- RuB2 (space group Pmmn), (100) surface, 5.7 Å film: rVV10 (remark: doubtful: it includes the strain energy of another functional's geometry) E<sub>surf</sub> 2.71 J/m2
- MnP-type nickel monosilicide(001) surface (space group Pnma), 11.0 Å thick film: PET-OMat-S (machine-learned potential) E<sub>surf</sub> 1.80 J/m2
- MgRuN<sub>2</sub>(11-20) surface (space group R3m), 9.8 Å thick film: PBE E<sub>surf</sub> 0.46 J/m2
- wurtzite aluminium arsenide(10-10) surface, 13.9 Å thick film: PET-MAD-S 1.6 (machine-learned potential) E<sub>surf</sub> 0.75 J/m2